First-principles data

A neutral Si-on-C antisite (next to 3 Ge and 1 Si) in Ge3Si3C2 (P3m1) (32-atom cell, from the pure elements) was studied in DFT-PBEsol, where its E$_{form}$ equals -0.1 eV.

Within DFT-PBE, a neutral Pd$_{\mathrm{i}}$ center in orthorhombic palladium monosilicide (32-atom simulation cell, Si-rich chemical potentials) (remark: doubtful: it includes the strain energy of another functional's geometry) is found to have an E$_{form}$ of 3.1 eV.

A neutral Au$_{\mathrm{i}}$ center in Au6 Cu1 (R-3m) (28-atom simulation cell, Cu-rich chemical potentials) was studied in PET-MAD-S 1.6 (machine-learned potential), where its E$_{form}$ equals 2.4 eV.

Within r2SCAN+D3(BJ), a neutral V$_{\mathrm{S}}$ center (site 3 of 4) in Mo1 Nb1 S8 W2 (P-6m2) (supercell size: 36 atoms, reference: pure elements) is found to have an E$_{form}$ of 3.7 eV.

Within DFT (r2SCAN), a neutral Ti vacancy in half-Heusler TiCoSb (F-43m) (24-atom cell, from the pure elements) is found to have an E$_{form}$ of 3.7 eV.

A neutral Si$_{\mathrm{i}}$ center in ordered Ge$_{0.25}$Si$_{0.75}$ (Pmn2$_{1}$) (biaxially strained by +1.5% in the (001) plane, supercell of 32 atoms, silicon-rich) was studied in AM05 (remark: doubtful: it includes the strain energy of another functional's geometry), where its E$_{form}$ equals 3.1 eV.

A neutral V$_{\mathrm{Sn}}$ center in tin disulfide (I-42d) (30-atom simulation cell, Sn-rich chemical potentials) was studied in DFT (r2SCAN), where its E$_{form}$ equals 2.7 eV.

A neutral Al-on-Sb antisite in Al2PSb (P-4m2) (32-atom cell, from the pure elements) was studied in DFT-PBEsol, where its E$_{form}$ equals 2.4 eV.

A neutral Mn vacancy in Li2MnF4 (Cmmm) (28-atom cell, from the pure elements) was studied in DFT-PBEsol, where its E$_{form}$ equals 2.6 eV.

A neutral V$_{\mathrm{Se}}$ center in B1 lead selenide (32-atom simulation cell, Se-rich chemical potentials) was studied in MACE-MPA-0 (machine-learned potential), where its E$_{form}$ equals 2.0 eV.

Within rVV10, a neutral F$_{\mathrm{i}}$ center in Mo3 Se4 Te4 W1 (Imm2) (supercell size: 24 atoms, reference: pure elements) is found to have an E$_{form}$ of -0.1 eV.

Within DFT-PBEsol, a neutral Ti-on-Ta antisite in TiTaNbC3 (I4mm) (30-atom cell, from the pure elements) is found to have an E$_{form}$ of -0.5 eV.